DFT results

According to transition-state theory on PBEsol with r2SCAN+rVV10's prefactor, a single adsorbed Mo atom on Mo(110) surface-alloyed with Ru to 25% of the top layer (remark: not checked against measurements; the added element's arrangement is assumed) has a rate per path of hopping in the easiest direction (25 °C) of 0.00012 s⁻¹, a rate per path of hopping in the easiest direction (100 °C) of 0.24 s⁻¹, a rate per path of hopping in the easiest direction (250 °C) of 1300 s⁻¹ and a rate per path of hopping in the easiest direction (400 °C) of 150000 s⁻¹. At the transition-state theory on r2SCAN+rVV10 level, Ir/Ru(0001) (single adatom) (remark: this method missed its lab check on barriers) shows a rate per path of hopping in the easiest direction (25 °C) of 2000 s⁻¹, a rate per path of hopping in the easiest direction (100 °C) of 140000 s⁻¹, a rate per path of hopping in the easiest direction (250 °C) of 1.7e+07 s⁻¹ and a rate per path of hopping in the easiest direction (400 °C) of 2.5e+08 s⁻¹. At the transition-state theory on RPBE with r2SCAN+rVV10's prefactor level, a single Co atom adsorbed on the Cu(111) surface at 1/4 ML S coverage (remark: not checked against measurements; the added element's arrangement is assumed) shows a rate per path of hopping in the easiest direction (25 °C) of 400 s⁻¹, a rate per path of hopping in the easiest direction (100 °C) of 43000 s⁻¹, a rate per path of hopping in the easiest direction (250 °C) of 8.7e+06 s⁻¹ and a rate per path of hopping in the easiest direction (400 °C) of 1.6e+08 s⁻¹. According to transition-state theory on PBEsol with r2SCAN+rVV10's prefactor, an isolated Mo adatom on W(110) under 1.5% biaxial tensile strain (remark: not checked against measurements) has a rate per path of hopping in the easiest direction (25 °C) of 0.016 s⁻¹, a rate per path of hopping in the easiest direction (100 °C) of 11 s⁻¹, a rate per path of hopping in the easiest direction (250 °C) of 18000 s⁻¹ and a rate per path of hopping in the easiest direction (400 °C) of 1.1e+06 s⁻¹.